Simulation summary

compound & symmetry & case & method & remark & result \\
\hline
hexagonal Ti & P6₃/mmc, hexagonal & free-standing 0.23 nm thick (0001) film, 1 atomic layer & RPBE on rescaled r2SCAN geometries & - & largest local magnetic moment on any atom 1.45 Bohr magnetons; net magnetic moment per 1-atom cell (sum of atomic moments) 1.45 Bohr magnetons \\
cubic BeTe & F-43m, cubic & cleavage on the (100) plane, cut between atomic planes 1.42 Å apart, with Be outermost on one side and Te on the other & DFT (r2SCAN) & may depend on the slab's thickness & largest magnetic moment on any atom after complete rigid separation 0.26 Bohr magnetons \\
tetragonal Al₃Ti & I4/mmm, tetragonal & free-standing 0.47 nm diameter [110] nanowire, D022 structure, 6 atoms per repeat, as Al4Ti2 & RPBE on rescaled r2SCAN geometries & partly reconstructed from the ideal cut & largest local magnetic moment on any atom 1.26 Bohr magnetons; lowest signed atom-resolved magnetic moment (positive along the largest moment) 0.00 Bohr magnetons; net magnetic moment per 6-atom cell (sum of atomic moments) 2.62 Bohr magnetons \\
Ni & Fm-3m & free-standing 0.73 nm thick (110) film, 6 atomic layers & DFT (PBEsol) & - & largest local magnetic moment on any atom 0.75 Bohr magnetons; lowest signed atom-resolved magnetic moment (positive along the largest moment) 0.62 Bohr magnetons; net magnetic moment per 6-atom cell (sum of atomic moments) 4.00 Bohr magnetons \\